| Compound | System | Method | Remark | W 4f7/2 binding energy (referenced to the Fermi level, calibrated to one measured line) [eV] | W 4f7/2 binding energy shift relative to the substrate peak [eV] |
|---|---|---|---|---|---|
| bare W(110) surface | surface W atom (bonded to 10 W, and to N, C and Mo of the adsorbate; 0.1 Å above the adsorbate-free surface's top heavy atom) beside reacted Mo(NMe2)4 (split into C8H22MoN4 (on W) and 2 × H (on W)), coverage 0.88 per nm² | RPBE ΔSCF on r2SCAN+rVV10 geometries | its lab check passed, but had no case like this; other products may be lower | 31.44 | 0.04 |